H_i in a melt-quenched a-InGaZnO4 model, dT/dt = -270 K/ps during the quench, 168-atom supercell, sample 2, EF at the CBM, referenced to ½H2; HSE06 hybrid DFT (remark: a learned potential made the glass; the activation energy is too high, to judge by measurements); ΔEf(min) + ΔEm(long-range) for charge state +1 0.31 eV